Computed values

Task: estimate the r2SCAN+rVV10 result for Co2Cu3 (R-3m).
Answer: calculated band gap 0.00 eV

Task: estimate the evGW@r2SCAN result for AsCs2F6Rb (Fm-3m).
Answer: calculated band gap 7.33 eV

Task: estimate the BLYP result for CsF6KTe (P312) ([0001]–[11-20] shear strain: +3.6%).
Answer: calculated band gap 4.25 eV

Task: estimate the PBEsol result for FeGaSnZr6 (P-6) ((0001) plane strained biaxially by -3%, remaining dimensions unchanged).
Answer: calculated band gap 0.00 eV

Q: What does r2SCAN give for MgHf3N4 (Pm-3m)?
A: The calculated band gap is 0.00 eV.

Q: What does HISS give for AlGa4NP4 (R3m) (biaxial ε_∥ = -3%, (0001) plane)?
A: The calculated band gap is 1.21 eV.

Task: estimate the HSE03 result for In2MnS2Se2 (C2) (↑↑↓ spin order).
Answer: calculated band gap 1.82 eV

Task: estimate the HSE06 result for Pt2Zn (Fd-3m).
Answer: calculated band gap 0.00 eV

Task: estimate the r2SCAN result for Ga3Al3N4Sb2 (P3m1).
Answer: calculated band gap 0.00 eV

Task: estimate the HSE06 result for Ta2Co7 (C2/m) (on the lattice of Hf2Co7) (remark: doubtful: it relaxed to a cell whose proportions differ from the given one's by over 8%).
Answer: calculated band gap 0.00 eV

Task: estimate the M06-SX result for La3PbN2 (I4/mmm) (on the lattice of La3SnN2).
Answer: calculated band gap 0.00 eV

Q: What does HSE06 give for AlB5N4P2 (R3)?
A: The calculated band gap is 3.38 eV.